First-principles data

Task: estimate the PET-OMat-S (machine-learned potential) result for intermetallic Ca2Rh3Pd (R-3m).
Answer: cell volume per atom 18.3 Å³/atom